compound & symmetry & system & method & result \\
\hline
InSn & P63/mmc & +1% biaxial strain in the (11-20) plane & PBE+D3 & density of states within about 0.2 eV of the Fermi level 0.545 states/eV per atom \\
Pd$_{2}$SnTe$_{4}$Se$_{2}$ & P3m1 & - & PBE+D3(BJ) & density of states within about 0.2 eV of the Fermi level 0.463 states/eV per atom \\
VNb$_{3}$CN$_{3}$ & Pmm2 & - & PBEsol & density of states within about 0.2 eV of the Fermi level 0.542 states/eV per atom \\
MoTi & Cmmm & - & WC & density of states within about 0.2 eV of the Fermi level 1.144 states/eV per atom; mean Fermi velocity 4.633 10⁵ m/s \\
ReWSe$_{4}$ & - & 2D sheet & r2SCAN & density of states within about 0.2 eV of the Fermi level 0.355 states/eV per atom \\
ScAg$_{2}$Mg & Fm$\bar{3}$m & - & vdW-DF-C09 & density of states within about 0.2 eV of the Fermi level 0.680 states/eV per atom; mean Fermi velocity 5.143 10⁵ m/s; shear modulus (Hill average) 35.26 GPa; Young's modulus (Hill average) 93.22 GPa; elastic constant C11 112.8 GPa; elastic constant C12 74.32 GPa \\
GaCuBTe$_{4}$ & I$\bar{4}$ & -2% uniaxial strain along [001] & AM05 & density of states within about 0.2 eV of the Fermi level 0.398 states/eV per atom; energy relative to the unstrained cell 1.533 meV/atom; uniaxial stress, positive in tension -0.785 GPa \\
VTiO$_{4}$ & I$\bar{4}$m2 & - & PW91 & density of states within about 0.2 eV of the Fermi level 0.554 states/eV per atom; spin polarisation near the Fermi level 95.02 %; largest spin moment on one atom 0.943 μB \\
Ta$_{6}$CN$_{2}$ & P312 & +1.6% biaxial strain in the (10-10) plane & WC & density of states within about 0.2 eV of the Fermi level 0.308 states/eV per atom \\
Fe2P-type Ni$_{2}$P & - & - & PBEsol & density of states within about 0.2 eV of the Fermi level 0.639 states/eV per atom \\
NbTa$_{2}$Se$_{2}$Te$_{4}$ & Cm & -1.5% uniaxial strain along [001] & optB88-vdW & density of states within about 0.2 eV of the Fermi level 0.438 states/eV per atom; energy relative to the unstrained cell 0.738 meV/atom; uniaxial stress, positive in tension -0.620 GPa \\
Co$_{3}$Ir$_{3}$MoTi & P$\bar{4}$m2 & -1% biaxial strain in the (001) plane & LAK & density of states within about 0.2 eV of the Fermi level 0.516 states/eV per atom; energy relative to the unstrained cell 3.917 meV/atom; mean in-plane stress, positive in tension -4.784 GPa \\
Ti2CuAl & P3m1 & - & r2SCAN & density of states within about 0.2 eV of the Fermi level 0.540 states/eV per atom; mean Fermi velocity 2.833 10⁵ m/s \\
Ir7Ni & C2/m & - & TPSS & density of states within about 0.2 eV of the Fermi level 1.109 states/eV per atom \\
Cu3Au-type Cu$_{3}$Pd & - & -1.5% biaxial strain in the (001) plane & PBE & density of states within about 0.2 eV of the Fermi level 0.356 states/eV per atom; mean Fermi velocity 7.173 10⁵ m/s \\
TaNb2N3 & P-6m2 & +1.5% biaxial strain in the (0001) plane & LAK & density of states within about 0.2 eV of the Fermi level 0.046 states/eV per atom \\
AuSbPBr & P3m1 & at 0.5 GPa & PBE+D3(BJ) & density of states within about 0.2 eV of the Fermi level 0.380 states/eV per atom \\
Bi$_{2}$In$_{3}$Ag$_{3}$ & Pm & at 1.5 GPa & PBEsol & density of states within about 0.2 eV of the Fermi level 0.387 states/eV per atom \\
ordered HfGa$_{0.5}$Al$_{0.5}$ & Cmmm & +2% biaxial strain in the (010) plane & PBE & density of states within about 0.2 eV of the Fermi level 0.760 states/eV per atom; energy relative to the unstrained cell 6.911 meV/atom; mean in-plane stress, positive in tension 3.173 GPa \\
CsCl-type CoSi & - & on the lattice of CoAl & PBE & density of states within about 0.2 eV of the Fermi level 0.787 states/eV per atom; mean Fermi velocity 2.613 10⁵ m/s; spin polarisation near the Fermi level -56.61 %; largest spin moment on one atom 0.670 μB \\
GaBAsSb & Immm & - & LDA & density of states within about 0.2 eV of the Fermi level 0.416 states/eV per atom; mean Fermi velocity 9.372 10⁵ m/s \\
NiAs2S6 & P-31m & - & PBE & density of states within about 0.2 eV of the Fermi level 0.909 states/eV per atom \\
ordered Hf$_{0.75}$Zr$_{0.25}$N & C2/m & -3% uniaxial strain along [010] & PBEsol & density of states within about 0.2 eV of the Fermi level 0.287 states/eV per atom; energy relative to the unstrained cell 12.46 meV/atom; uniaxial stress, positive in tension -11.45 GPa \\
ordered Hf$_{0.25}$Zr$_{0.25}$Ti$_{0.5}$Si & Pmmm & - & PW91 & density of states within about 0.2 eV of the Fermi level 0.536 states/eV per atom \\